DFT results

YScCSe (space group R3m) | EV93 (remark: doubtful: the gap is so narrow that the bands may be inverted) | average electron effective mass: 0.29 m_e
CsPdBr₃ (space group C2/m) | DFT (PBEsol) (remark: doubtful) | average electron effective mass: 2.37 m_e
CdGa₂GeO₆ (space group C2/c) | DFT (PBEsol) | average electron effective mass: 0.27 m_e
MgZnSiO₄ (space group Imma) | DFT (PBEsol) | average electron effective mass: 0.34 m_e
Cu₂CdGeS₃Te (space group Cm) | r²SCAN+SOC | average electron effective mass: 0.12 m_e
Sc₅AgSe₆S₂ (space group R3m) | DFT (PBEsol) | average electron effective mass: 0.58 m_e
MgGeO₃ (magnesium metagermanate) (space group P2₁/m) | r²SCAN+rVV10 | average electron effective mass: 0.39 m_e
Cs₈S₂TeSe (space group C2/m) | WC | average electron effective mass: 0.45 m_e
Zn₂Cd₃SeTe₄ (space group P1) | DFT (PBEsol) | average electron effective mass: 0.06 m_e
BaPb2Nb2O8 (space group R3m) | DFT (r2SCAN) | average electron effective mass: 1.30 m_e
LiMgH3 (space group R-3) | DFT (PBEsol) | average electron effective mass: 0.50 m_e
Ba₆SbAsCl₂Br₄ (space group I4/mmm) | DFT (LDA) | average electron effective mass: 0.31 m_e
Mg₂Pb₃S₃Se₂ (space group R-3m) | AM05 | average electron effective mass: 0.28 m_e
CaAlSiN₃ (CASN) (space group P2₁) | N12-SX | average electron effective mass: 1.02 m_e
NaLiS₂ (space group I-4m2) | vdW-DF3-opt1 | average electron effective mass: 0.56 m_e
Al₂BP₂As (space group P3m1) | TPSS | average electron effective mass: 0.34 m_e